Relaxed structures from a DFT study of these cases:
- an N dangling bond (backed by two Ga and one Al) with O in place of the N near the interface of Si3N4 on the polar faces of Al0.25Ga0.75N
- an N dangling bond (backed by two Ga and one Al) near the interface of Si3N4 on the polar faces of Al0.25Ga0.75N

They can include metastable forms and reference structures, such as a clean host or a free molecule. Learned potentials proposed many of the starting structures, and made any amorphous part.

A periodic cell (Al20Ga55H20N145OSi50), relaxed in r2SCAN:
291
Lattice="11.4786 0 0 -0.4415 11.4701 0 -0.3003 -0.2072 23.7841" pbc="T T T"
H 7.216 10.302 0.011
N 10.193 1.201 0.472
N 0.036 6.634 0.541
N 9.171 4.413 0.681
N 6.985 1.989 0.783
N 3.831 2.718 0.836
N 0.753 3.527 0.838
N 6.08 5.051 0.771
N 2.139 8.893 0.831
N 10.557 9.679 0.81
N 4.311 11.062 0.775
N 1.636 0.415 0.939
N 3.111 5.824 0.948
N 8.273 7.374 0.906
N 7.442 10.411 0.991
O 5.23 8.028 1.078
Ga 8.739 2.501 1.24
Al 0.404 1.679 1.349
Ga 10.124 7.857 1.321
Al 9.236 10.964 1.296
Ga 6.532 0.286 1.424
Ga 3.359 0.894 1.433
Ga 5.685 3.203 1.396
Ga 10.95 4.873 1.399
Ga 7.829 5.571 1.445
Ga 1.785 7.049 1.375
Al 0.838 10.185 1.403
Ga 2.586 4.11 1.453
Al 4.767 6.303 1.459
Ga 3.895 9.333 1.505
Ga 6.98 8.632 1.552
N 8.787 2.516 3.249
N 9.219 10.937 3.217
N 0.355 1.754 3.265
N 10.961 4.845 3.31
N 10.095 7.84 3.282
N 0.856 10.074 3.314
N 6.523 0.208 3.37
N 3.488 0.955 3.379
N 5.659 3.321 3.355
N 2.572 4.058 3.4
N 7.821 5.547 3.368
N 4.817 6.318 3.386
N 1.731 7.113 3.371
N 3.888 9.325 3.426
N 6.949 8.615 3.456
Ga 1.68 0.444 3.914
Ga 10.094 1.24 3.934
Ga 6.994 2.015 3.93
Ga 9.199 4.286 3.95
Al 3.038 5.827 3.929
Ga 10.54 9.649 3.92
Ga 3.899 2.755 3.985
Ga 0.802 3.517 3.962
Al 6.083 5.054 3.978
Ga -0.038 6.609 3.988
Ga 8.329 7.341 3.979
Al 5.21 8.075 4.003
Al 2.129 8.856 3.998
Ga 7.452 10.437 3.97
Ga 4.34 11.147 4.036
N 1.69 0.459 5.888
N 10.094 1.226 5.888
N 6.985 1.958 5.9
N 3.892 2.75 5.927
N 0.772 3.543 5.917
N 9.25 4.299 5.899
N 6.105 5.041 5.862
N 2.993 5.843 5.852
N -0.035 6.559 5.939
N 8.333 7.359 5.913
N 5.188 8.13 5.887
N 2.159 8.852 5.897
N 10.532 9.651 5.873
N 7.419 10.457 5.92
N 4.366 11.13 5.985
Al 6.545 0.214 6.532
Ga 8.759 2.498 6.511
Ga 5.666 3.258 6.535
Ga 2.566 4.05 6.524
Al 10.98 4.801 6.521
Ga 7.871 5.556 6.499
Ga 4.771 6.321 6.516
Al 1.717 7.095 6.493
Ga 10.11 7.874 6.531
Ga 6.972 8.643 6.502
Al 3.89 9.365 6.522
Ga 0.827 10.145 6.548
Ga 9.209 10.916 6.54
Ga 3.449 0.964 6.562
Ga 0.382 1.737 6.555
N 6.535 0.216 8.435
N 10.99 4.79 8.416
N 7.825 5.553 8.433
N 1.724 7.096 8.382
N 6.943 8.625 8.446
N 3.92 9.329 8.412
N 3.42 1.001 8.525
N 0.415 1.7 8.527
N 8.756 2.502 8.453
N 5.629 3.283 8.492
N 2.609 4.006 8.484
N 4.826 6.315 8.475
N 10.105 7.911 8.472
N 0.844 10.192 8.52
N 9.211 10.914 8.492
Ga 9.198 4.311 9.029
Ga -0.041 6.603 9.027
Ga 8.313 7.36 9.014
Al 5.22 8.09 9.029
Ga 10.086 1.235 9.11
Ga 6.979 1.998 9.093
Al 3.896 2.756 9.104
Ga 0.84 3.516 9.133
Al 6.105 5.032 9.051
Ga 3.019 5.814 9.09
Ga 2.152 8.858 9.113
Ga 7.426 10.408 9.083
Ga 4.307 11.134 9.065
Al 1.716 0.454 9.169
Ga 10.557 9.693 9.19
N 6.127 5.002 10.944
N -0.018 6.643 10.949
N 8.342 7.382 10.923
N 5.209 8.088 10.916
N 3.901 2.765 11.004
N 9.193 4.313 10.952
N 2.964 5.842 11.038
N 7.43 10.412 11.045
N 4.262 11.05 11.006
N 1.686 0.454 11.094
N 10.067 1.296 11.054
N 7.038 1.981 11.064
N 0.817 3.495 11.133
N 2.178 8.807 11.08
N 10.557 9.755 11.209
Ga 10.966 4.867 11.528
Ga 6.464 0.168 11.59
Al 8.785 2.579 11.58
Ga 5.668 3.23 11.632
Ga 7.859 5.621 11.583
Ga 4.782 6.273 11.557
Ga 10.097 7.901 11.602
Ga 6.982 8.597 11.563
Al 3.927 9.268 11.607
Ga 3.474 0.968 11.712
Al 0.35 1.707 11.655
Al 1.669 7.071 11.677
Ga 2.603 4.058 11.785
Ga 9.129 11.026 11.757
Ga 0.942 10.118 11.87
H 0.226 1.507 13.233
H 3.72 1.123 13.29
N 6.093 0.011 13.422
N 8.942 2.947 13.386
N 10.792 5.203 13.454
N 8.073 5.772 13.498
N 5.005 6.113 13.455
N 1.393 7.154 13.549
N 9.991 7.82 13.495
N 6.978 8.284 13.45
N 4.056 8.696 13.556
N 5.575 3.145 13.727
N 2.951 4.278 13.659
N 9.022 -0.001 13.803
N 1.573 9.834 13.815
H 6.548 3.395 13.942
H -0.017 4.537 13.874
Si 9.146 4.568 13.936
Si 8.394 7.417 14.007
Si 5.487 7.622 14.044
H 4.26 9.63 13.95
Si -0.215 6.844 14.117
Si 4.555 4.659 14.213
H 0.443 2.653 14.297
Si 2.381 8.346 14.317
Si 5.604 1.346 14.449
H 9.321 10.974 14.355
Si 6.956 11.185 14.485
Si 8.839 1.723 14.566
N 0.55 3.392 15.005
N 7.26 1.387 15.145
Si 2.172 3.901 15.122
Si 0.895 10.608 15.109
N 1.526 0.81 15.378
N 10.669 10.653 15.532
N 9.2 4.323 15.604
N 3.37 2.742 15.71
N 8.463 7.859 15.714
N 4.658 0.468 15.771
N 10.094 1.84 15.77
N 5.687 7.658 15.756
N 6.588 10.18 15.789
N 4.709 4.84 15.946
N -0.384 6.795 15.869
Si 10.614 3.461 16.029
N 2.805 8.049 16.007
Si -0.101 0.813 16.137
Si 3.023 1.181 16.145
H 9.04 5.117 16.21
N 1.95 5.256 16.249
Si 7.035 8.592 16.296
Si 9.804 7.588 16.75
Si 4.369 7.932 16.75
Si 4.54 3.349 16.841
N 1.283 10.026 16.75
Si 5.268 10.868 16.78
H 6.426 2.071 16.928
Si 0.499 5.755 17.006
Si 3.443 5.397 17.056
Si -0.368 10.203 17.152
N 4.243 9.579 17.386
N 11.072 4.213 17.47
Si 2.507 9.169 17.453
N 5.7 2.372 17.584
H 6.809 6.05 17.698
N 2.596 1.355 17.794
N 10.299 8.92 17.794
N -0.145 0.32 17.862
N 9.398 6.437 17.943
N 6.855 0.126 18.033
N 4.053 6.705 17.954
N 7.085 8.771 18.008
N 3.494 4.008 18.057
H 2.037 0.619 18.198
N 0.606 6.75 18.443
H 8.746 2.142 18.503
Si 7.928 5.996 18.652
Si 7.374 10.364 18.735
Si 2.672 2.736 18.797
Si 10.06 3.89 18.91
Si 5.919 1.282 19.013
N 9.641 2.209 18.981
N 8.354 4.433 19.202
Si 10.567 6.515 19.226
N 2.106 8.852 19.19
Si 10.361 0.689 19.277
N 8.98 10.675 19.361
Si 10.111 9.3 19.497
Si 6.502 8.13 19.572
Si 4.273 6.285 19.679
N 4.981 -0.054 19.812
N 1.294 3.032 19.824
Si 1.605 7.272 19.796
N 10.928 4.982 19.936
N 3.805 2.31 19.992
N 5.423 4.91 20.024
N 2.563 5.864 20.131
N 7.5 6.868 20.105
N 4.894 7.931 20.12
N 6.398 2.485 20.236
N 9.903 7.774 20.172
N 6.644 9.757 20.174
Si 7.107 4.054 20.3
N 2.141 0.323 20.368
Si 1.719 10.068 20.435
Si 1.125 4.659 20.47
N -0.027 9.893 20.453
Si 4.892 3.377 20.618
Si 3.775 0.745 20.657
Si 4.787 9.74 20.659
Si 1.127 1.601 20.91
N 10.986 0.942 20.998
H -0.387 10.706 20.969
Si 8.697 7.383 21.324
N 0.705 7.375 21.419
H 0.164 8.239 21.377
N 3.141 9.884 21.527
Si 7.264 10.102 21.772
N 8.367 0.293 22.01
N 7.342 4.336 22.04
N 0.775 4.835 22.186
N 9.546 6.037 22.22
N 8.219 8.76 22.177
H 7.558 0.842 22.325
N 4.07 0.942 22.34
N 4.506 3.656 22.275
N 5.539 10.167 22.256
Si 9.805 1.264 22.37
N 1.665 2.3 22.398
N 10.105 3.043 22.38
H 5.456 6.169 22.405
Si -0.163 6.247 22.501
Si 8.953 4.413 22.689
Si 5.753 4.778 22.796
Si 4.054 10.823 22.807
Si 3.423 2.417 22.898
Si 0.369 3.356 22.898
H 1.92 8.661 23.594
H 10.2 9.445 23.569
H 7.916 7.33 23.679

A periodic cell (Al20Ga55H20N145OSi50, charge +2), relaxed in r2SCAN:
291
Lattice="11.4786 0 0 -0.4415 11.4701 0 -0.3003 -0.2072 23.7841" pbc="T T T"
H 7.213 10.298 0.008
N 10.193 1.2 0.465
N 0.033 6.635 0.536
N 9.169 4.411 0.676
N 6.982 1.988 0.783
N 3.83 2.718 0.832
N 0.749 3.527 0.835
N 6.077 5.05 0.765
N 2.138 8.893 0.824
N 10.556 9.679 0.803
N 4.307 11.063 0.772
N 8.27 7.372 0.903
N 1.637 0.419 0.953
N 3.103 5.822 0.968
N 7.44 10.41 0.987
O 5.227 8.028 1.067
Ga 8.738 2.501 1.244
Ga 10.117 7.859 1.324
Al 9.233 10.961 1.297
Ga 6.532 0.281 1.429
Ga 3.37 0.895 1.442
Al 0.391 1.686 1.354
Ga 5.684 3.204 1.401
Ga 10.944 4.873 1.402
Ga 7.829 5.57 1.447
Ga 1.768 7.06 1.383
Al 0.833 10.175 1.403
Ga 2.576 4.092 1.46
Al 4.779 6.308 1.46
Ga 3.895 9.332 1.506
Ga 6.979 8.631 1.553
N 8.786 2.513 3.244
N 9.218 10.935 3.214
N 0.355 1.751 3.262
N 10.96 4.844 3.308
N 10.094 7.84 3.279
N 0.856 10.076 3.308
N 6.522 0.207 3.368
N 3.484 0.954 3.379
N 5.659 3.318 3.353
N 2.571 4.06 3.398
N 7.818 5.545 3.365
N 4.811 6.316 3.378
N 1.732 7.111 3.365
N 3.887 9.325 3.422
N 6.946 8.613 3.453
Ga 1.678 0.443 3.925
Ga 10.091 1.236 3.935
Ga 6.994 2.013 3.934
Al 3.036 5.827 3.939
Ga 10.537 9.648 3.92
Ga 3.9 2.755 3.988
Ga 0.798 3.516 3.965
Ga 9.196 4.285 3.951
Al 6.082 5.052 3.978
Ga -0.043 6.608 3.989
Ga 8.328 7.34 3.979
Al 5.209 8.076 4.003
Al 2.13 8.859 3.998
Ga 7.451 10.434 3.97
Ga 4.34 11.145 4.038
N 1.69 0.458 5.89
N 10.094 1.225 5.885
N 6.984 1.957 5.901
N 3.89 2.75 5.927
N 0.773 3.541 5.916
N 9.249 4.298 5.898
N 6.102 5.04 5.861
N 2.992 5.842 5.855
N -0.034 6.558 5.937
N 8.332 7.357 5.911
N 5.186 8.127 5.886
N 2.158 8.85 5.896
N 10.532 9.65 5.871
N 7.419 10.455 5.918
N 4.365 11.129 5.984
Al 6.545 0.212 6.53
Ga 8.76 2.497 6.51
Ga 5.666 3.257 6.534
Ga 2.565 4.049 6.525
Al 10.979 4.8 6.518
Ga 7.871 5.555 6.496
Ga 4.771 6.32 6.516
Al 1.715 7.094 6.494
Ga 10.109 7.873 6.527
Ga 6.971 8.641 6.498
Al 3.89 9.363 6.52
Ga 0.826 10.144 6.548
Ga 9.209 10.915 6.536
Ga 3.449 0.962 6.563
Ga 0.38 1.735 6.555
N 6.535 0.213 8.434
N 10.991 4.789 8.416
N 7.825 5.551 8.432
N 1.724 7.093 8.384
N 6.943 8.623 8.443
N 3.92 9.327 8.412
N 3.42 1.001 8.527
N 0.416 1.699 8.528
N 8.757 2.499 8.453
N 5.628 3.281 8.494
N 2.609 4.004 8.488
N 4.824 6.313 8.478
N 10.105 7.909 8.47
N 0.845 10.191 8.522
N 9.212 10.914 8.489
Ga 9.198 4.309 9.022
Al 6.106 5.031 9.043
Ga -0.042 6.601 9.021
Ga 8.313 7.359 9.006
Al 5.221 8.089 9.023
Ga 10.087 1.234 9.105
Ga 6.981 1.994 9.084
Al 3.897 2.754 9.099
Ga 0.838 3.515 9.127
Ga 3.019 5.813 9.084
Ga 2.151 8.856 9.105
Ga 7.428 10.405 9.072
Ga 4.308 11.132 9.057
Al 1.716 0.454 9.167
Ga 10.557 9.691 9.179
N 9.193 4.311 10.95
N 6.129 5.001 10.943
N -0.019 6.641 10.948
N 8.342 7.381 10.92
N 5.21 8.084 10.915
N 3.903 2.763 11.009
N 2.968 5.838 11.045
N 7.434 10.407 11.037
N 4.262 11.047 11.003
N 1.691 0.457 11.104
N 10.071 1.296 11.054
N 7.039 1.976 11.062
N 0.819 3.496 11.136
N 2.177 8.803 11.079
N 10.558 9.752 11.205
Ga 10.963 4.866 11.517
Ga 4.788 6.272 11.543
Ga 6.469 0.16 11.571
Al 8.786 2.577 11.573
Ga 5.677 3.228 11.612
Ga 7.864 5.62 11.566
Ga 10.097 7.9 11.588
Ga 6.984 8.597 11.552
Al 3.926 9.265 11.594
Ga 3.484 0.963 11.704
Al 0.35 1.709 11.656
Al 1.667 7.069 11.665
Ga 9.132 11.024 11.741
Ga 2.605 4.053 11.759
Ga 0.939 10.116 11.849
H 0.228 1.53 13.24
H 3.786 1.14 13.294
N 6.101 -0.011 13.408
N 8.931 2.947 13.384
N 10.782 5.202 13.449
N 6.973 8.289 13.448
N 8.065 5.777 13.494
N 5.009 6.107 13.455
N 9.987 7.809 13.489
N 1.398 7.134 13.551
N 4.052 8.688 13.555
N 5.582 3.14 13.734
N 2.972 4.277 13.677
N 9.024 -0.005 13.797
N 1.562 9.816 13.813
H 6.561 3.377 13.937
H -0.031 4.532 13.861
Si 9.139 4.565 13.931
H 4.256 9.625 13.943
Si 8.387 7.422 14.004
Si 5.486 7.63 14.041
Si -0.221 6.834 14.114
Si 4.595 4.649 14.224
H 0.444 2.667 14.291
Si 2.381 8.341 14.308
H 9.326 10.97 14.343
Si 5.602 1.33 14.411
Si 6.963 11.173 14.472
Si 8.836 1.716 14.554
N 0.543 3.403 15.007
N 7.252 1.375 15.128
Si 2.147 3.931 15.142
Si 0.885 10.597 15.103
N 1.523 0.803 15.366
N 10.662 10.651 15.529
N 9.191 4.33 15.603
N 3.336 2.769 15.723
N 8.462 7.861 15.712
N 4.654 0.484 15.755
N 10.088 1.843 15.765
N 5.686 7.654 15.754
N 6.581 10.177 15.783
N -0.384 6.798 15.869
Si 10.601 3.465 16.029
N 4.725 4.838 15.953
N 2.808 8.045 16.007
Si -0.111 0.812 16.127
Si 3.019 1.177 16.121
H 9.03 5.128 16.203
N 1.954 5.276 16.26
Si 7.033 8.59 16.294
Si 9.802 7.59 16.748
N 1.276 10.022 16.744
Si 4.551 3.354 16.843
Si 4.374 7.932 16.75
Si 5.272 10.88 16.767
H 6.428 2.066 16.924
Si 0.487 5.761 17.01
Si 3.453 5.406 17.062
Si -0.373 10.204 17.149
N 4.23 9.591 17.363
N 11.071 4.216 17.47
Si 2.497 9.169 17.454
N 5.688 2.352 17.574
H 6.812 6.046 17.693
N 2.589 1.359 17.774
N 10.296 8.921 17.794
N -0.14 0.324 17.858
N 9.401 6.442 17.948
N 6.846 0.124 18.027
N 4.06 6.711 17.957
N 7.078 8.772 18.005
H 1.947 0.659 18.125
N 3.496 4.005 18.05
N 0.604 6.752 18.447
H 8.743 2.144 18.506
Si 7.93 5.994 18.648
Si 7.37 10.365 18.733
Si 2.672 2.73 18.796
Si 10.061 3.888 18.909
Si 5.908 1.274 19.016
N 9.643 2.211 18.976
N 8.36 4.434 19.202
Si 10.568 6.517 19.232
N 2.108 8.851 19.185
Si 10.361 0.691 19.275
N 8.977 10.679 19.353
Si 10.106 9.308 19.492
Si 6.505 8.135 19.571
Si 4.28 6.289 19.684
N 4.981 -0.068 19.809
N 1.309 3.031 19.828
Si 1.607 7.272 19.795
N 10.941 4.981 19.932
N 3.831 2.294 19.96
N 5.426 4.909 20.01
N 2.568 5.864 20.127
N 7.507 6.873 20.102
N 4.897 7.931 20.121
N 6.403 2.485 20.221
N 9.895 7.78 20.175
N 6.646 9.759 20.173
Si 7.117 4.051 20.3
N 2.141 0.325 20.351
N -0.029 9.89 20.449
Si 1.718 10.069 20.429
Si 1.138 4.658 20.476
Si 4.894 3.376 20.611
Si 3.775 0.737 20.651
Si 4.787 9.734 20.664
Si 1.124 1.595 20.909
N 10.986 0.937 20.994
H -0.393 10.698 20.975
Si 8.693 7.381 21.336
N 0.692 7.369 21.404
H 0.166 8.244 21.375
N 3.136 9.884 21.522
Si 7.263 10.107 21.773
N 8.363 0.296 22.004
N 7.34 4.333 22.034
N 0.78 4.833 22.187
N 9.547 6.031 22.212
N 8.215 8.762 22.177
H 7.557 0.84 22.336
N 4.069 0.942 22.33
N 4.5 3.654 22.263
N 5.535 10.167 22.253
Si 9.802 1.262 22.373
N 1.662 2.291 22.398
N 10.106 3.043 22.372
H 5.449 6.162 22.392
Si -0.166 6.243 22.505
Si 8.951 4.408 22.69
Si 5.751 4.775 22.795
Si 4.052 10.824 22.809
Si 3.422 2.413 22.898
Si 0.365 3.352 22.897
H 1.921 8.659 23.588
H 10.198 9.444 23.563
H 7.908 7.324 23.677

A periodic cell (Al20Ga55H20N145OSi50, charge +1, net moment 1 μB), relaxed in r2SCAN:
291
Lattice="11.4786 0 0 -0.4415 11.4701 0 -0.3003 -0.2072 23.7841" pbc="T T T"
H 7.216 10.298 0.012
N 10.193 1.201 0.47
N 0.037 6.634 0.54
N 9.171 4.413 0.681
N 6.984 1.988 0.781
N 3.832 2.717 0.836
N 0.753 3.526 0.837
N 6.08 5.05 0.773
N 2.139 8.892 0.832
N 10.557 9.678 0.81
N 4.31 11.064 0.774
N 1.636 0.414 0.935
N 3.111 5.823 0.946
N 8.273 7.372 0.908
N 7.441 10.41 0.992
O 5.23 8.027 1.079
Ga 8.737 2.5 1.241
Al 0.405 1.677 1.35
Ga 10.124 7.857 1.323
Al 9.236 10.962 1.297
Ga 6.532 0.286 1.425
Ga 3.356 0.893 1.436
Ga 5.685 3.201 1.4
Ga 10.95 4.871 1.401
Ga 7.829 5.57 1.449
Ga 1.786 7.048 1.377
Al 0.838 10.184 1.403
Ga 2.586 4.111 1.456
Al 4.765 6.303 1.462
Ga 3.895 9.333 1.505
Ga 6.98 8.63 1.554
N 8.786 2.513 3.249
N 9.218 10.934 3.218
N 0.355 1.751 3.266
N 10.961 4.842 3.312
N 10.095 7.837 3.283
N 0.856 10.072 3.315
N 6.523 0.205 3.371
N 3.487 0.953 3.381
N 5.659 3.318 3.358
N 2.572 4.055 3.403
N 7.82 5.544 3.37
N 4.816 6.315 3.388
N 1.731 7.109 3.373
N 3.887 9.323 3.427
N 6.948 8.612 3.458
Ga 1.679 0.441 3.913
Ga 10.093 1.237 3.932
Ga 6.994 2.012 3.93
Ga 9.198 4.283 3.95
Al 3.037 5.824 3.93
Ga 10.54 9.646 3.918
Ga 3.898 2.752 3.985
Ga 0.801 3.514 3.961
Al 6.082 5.051 3.979
Ga -0.038 6.606 3.988
Ga 8.329 7.338 3.979
Al 5.209 8.072 4.003
Al 2.129 8.853 3.997
Ga 7.452 10.434 3.968
Ga 4.339 11.143 4.035
N 1.689 0.454 5.889
N 10.093 1.221 5.888
N 6.984 1.953 5.903
N 3.891 2.745 5.931
N 0.771 3.538 5.92
N 9.249 4.294 5.901
N 6.103 5.036 5.866
N 2.992 5.837 5.856
N -0.035 6.553 5.942
N 8.332 7.354 5.915
N 5.186 8.124 5.89
N 2.158 8.846 5.9
N 10.531 9.646 5.873
N 7.418 10.451 5.921
N 4.365 11.125 5.987
Al 6.544 0.208 6.528
Ga 8.759 2.493 6.507
Ga 5.666 3.252 6.532
Ga 2.565 4.045 6.521
Al 10.979 4.796 6.518
Ga 7.871 5.551 6.495
Ga 4.77 6.315 6.513
Al 1.716 7.089 6.491
Ga 10.11 7.869 6.526
Ga 6.971 8.638 6.497
Al 3.889 9.36 6.519
Ga 0.826 10.14 6.543
Ga 9.208 10.911 6.535
Ga 3.448 0.958 6.559
Ga 0.38 1.731 6.55
N 6.534 0.208 8.435
N 10.989 4.784 8.418
N 7.823 5.546 8.434
N 1.724 7.086 8.386
N 6.941 8.618 8.446
N 3.918 9.321 8.413
N 3.418 0.993 8.528
N 0.414 1.693 8.528
N 8.756 2.494 8.453
N 5.628 3.276 8.497
N 2.608 3.997 8.49
N 4.822 6.307 8.482
N 10.104 7.904 8.471
N 0.843 10.184 8.521
N 9.21 10.908 8.49
Ga 9.196 4.304 9.022
Al 6.104 5.026 9.045
Ga -0.044 6.596 9.022
Ga 8.312 7.353 9.007
Al 5.219 8.083 9.024
Ga 10.085 1.228 9.104
Ga 6.981 1.989 9.083
Al 3.896 2.745 9.095
Ga 0.835 3.508 9.122
Ga 3.018 5.805 9.085
Ga 2.15 8.851 9.105
Ga 7.427 10.4 9.073
Ga 4.306 11.126 9.058
Al 1.713 0.446 9.164
Ga 10.556 9.685 9.179
N 9.191 4.306 10.95
N 6.126 4.996 10.948
N -0.02 6.635 10.949
N 8.34 7.374 10.92
N 5.206 8.077 10.916
N 3.903 2.751 11.008
N 7.431 10.402 11.04
N 4.262 11.039 11.005
N 1.683 0.446 11.096
N 10.068 1.289 11.054
N 7.038 1.972 11.062
N 0.817 3.489 11.137
N 2.964 5.825 11.055
N 2.175 8.794 11.08
N 10.556 9.746 11.203
Ga 10.959 4.862 11.519
Ga 4.786 6.267 11.548
Ga 6.466 0.155 11.577
Al 8.786 2.572 11.574
Ga 5.676 3.221 11.608
Ga 7.863 5.616 11.574
Ga 10.093 7.895 11.593
Ga 6.981 8.591 11.553
Al 3.923 9.259 11.598
Ga 3.473 0.946 11.708
Al 0.348 1.699 11.653
Ga 2.606 4.033 11.739
Al 1.663 7.063 11.671
Ga 9.132 11.016 11.743
Ga 0.935 10.106 11.855
H 0.231 1.535 13.237
H 3.716 1.118 13.286
N 6.11 0.002 13.415
N 8.932 2.943 13.384
N 10.774 5.202 13.448
N 6.971 8.28 13.445
N 8.055 5.769 13.499
N 4.986 6.109 13.462
N 9.986 7.813 13.49
N 1.401 7.117 13.556
N 4.049 8.688 13.555
N 5.59 3.136 13.749
N 2.993 4.241 13.697
N 9.035 -0.01 13.798
N 1.557 9.807 13.813
H 6.575 3.374 13.929
H -0.039 4.533 13.862
Si 9.132 4.564 13.934
H 4.25 9.624 13.946
Si 8.388 7.415 14.005
Si 5.481 7.631 14.045
Si -0.226 6.836 14.115
Si 4.626 4.653 14.244
H 0.45 2.676 14.291
Si 2.379 8.333 14.321
H 9.338 10.966 14.347
Si 5.647 1.333 14.438
Si 6.974 11.168 14.476
Si 8.852 1.713 14.557
N 0.539 3.417 15.004
N 7.278 1.373 15.145
Si 0.892 10.599 15.104
Si 2.128 3.954 15.173
N 1.533 0.808 15.358
N 10.671 10.658 15.53
N 9.185 4.326 15.605
N 3.324 2.796 15.727
N 8.46 7.861 15.711
N 4.664 0.506 15.753
N 10.103 1.846 15.761
N 5.684 7.659 15.755
N 6.585 10.178 15.785
N -0.389 6.8 15.867
Si 10.599 3.471 16.035
N 4.738 4.847 15.964
N 2.805 8.046 16.011
Si -0.099 0.814 16.131
Si 3.029 1.181 16.111
H 9.023 5.124 16.206
N 1.953 5.293 16.264
Si 7.033 8.591 16.299
N 1.283 10.03 16.744
Si 9.799 7.595 16.752
Si 4.371 7.948 16.751
Si 5.276 10.882 16.777
H 6.444 2.079 16.931
Si 4.571 3.37 16.861
Si 0.484 5.776 17.018
Si 3.453 5.421 17.069
Si -0.367 10.207 17.153
N 4.237 9.6 17.367
N 11.075 4.223 17.468
Si 2.504 9.176 17.456
N 5.708 2.373 17.58
H 6.814 6.052 17.694
N 2.603 1.375 17.763
N 10.296 8.927 17.791
N -0.13 0.331 17.858
N 9.4 6.443 17.945
N 6.854 0.133 18.028
N 3.493 4.008 18.04
N 4.067 6.72 17.959
N 7.081 8.776 18.008
H 1.959 0.673 18.106
N 0.602 6.764 18.446
H 8.737 2.151 18.524
Si 7.929 6.001 18.654
Si 7.374 10.37 18.735
Si 2.674 2.735 18.801
Si 10.061 3.897 18.913
Si 5.919 1.282 19.025
N 9.649 2.216 18.968
N 8.357 4.437 19.201
Si 10.565 6.523 19.235
N 2.11 8.858 19.186
Si 10.366 0.697 19.277
N 8.982 10.685 19.35
Si 10.11 9.307 19.498
Si 6.506 8.136 19.578
Si 4.281 6.298 19.692
N 4.984 -0.054 19.808
N 1.303 3.037 19.819
Si 1.605 7.28 19.799
N 10.934 4.987 19.933
N 3.829 2.306 19.966
N 5.42 4.911 20.011
N 2.566 5.868 20.119
N 7.499 6.871 20.105
N 4.896 7.94 20.125
N 6.407 2.489 20.234
N 9.899 7.783 20.174
N 6.648 9.765 20.173
N 2.144 0.336 20.344
Si 7.115 4.058 20.304
N -0.024 9.9 20.445
Si 1.721 10.078 20.427
Si 1.127 4.663 20.474
Si 4.899 3.379 20.621
Si 3.777 0.744 20.654
Si 4.789 9.746 20.664
Si 1.127 1.603 20.909
N 10.989 0.946 20.993
H -0.385 10.71 20.967
Si 8.696 7.387 21.33
N 0.706 7.376 21.414
H 0.168 8.242 21.376
N 3.14 9.897 21.519
Si 7.265 10.109 21.775
N 8.368 0.299 22.006
N 7.341 4.341 22.039
N 0.777 4.837 22.185
N 9.547 6.039 22.217
N 8.217 8.765 22.176
H 7.561 0.844 22.335
N 4.069 0.949 22.332
N 4.504 3.658 22.27
N 5.537 10.173 22.254
Si 9.805 1.267 22.375
N 1.668 2.304 22.392
N 10.106 3.046 22.377
H 5.453 6.166 22.401
Si -0.162 6.249 22.505
Si 8.954 4.415 22.693
Si 5.752 4.779 22.803
Si 4.053 10.83 22.809
Si 3.422 2.42 22.902
Si 0.37 3.358 22.899
H 1.919 8.659 23.595
H 10.202 9.445 23.57
H 7.913 7.323 23.682
